{"formula": "third intermediate in the aqueous cleavage of the Si-C bond of Si(OH)F2-CH3 (a cluster model of a low-k organosilicate) by HF2⁻", "case": "3 further explicit waters, etchant at 1 mol/L, associative path; at this point: adduct", "xc": "B3LYP-D4/C-PCM", "internuclear distance of the scissile Si–C bond to the leaving group [angstrom]": 1.892}